First-principles data

[rev-vdW-DF2] TiWSeTe₃ [P3m1], under an applied pressure of 3 GPa: a-axis length = 3.525 Å, c lattice constant = 13.02 Å, density = 8.220 g/cm^3, mean nearest-neighbor separation = 2.668 Å, shortest Te–neighbor distance in the first coordination shell = 2.725 Å, largest Te–ligand distance in the first coordination shell = 2.767 Å
[PBE+D3(BJ)] NbWS3Se [P3m1]: average volume per atom = 18.6 Å³ per atom
[WC] Ge4SSe3 [Pm] (remark: doubtful): hole effective mass mh* harmonically averaged over directions = 0.611 mₑ
[GGA-PBEsol] ordered Ge₀.₇₅Si₀.₂₅ [P4̄m2]: C33 = 125.8 GPa, C44 = 65.23 GPa, ν_VRH = 0.210, Vickers hardness (empirical model) = 8.057 GPa, longitudinal sound speed in the polycrystalline material = 5.596 km s⁻¹, S-wave velocity of the polycrystalline material = 3.389 km s⁻¹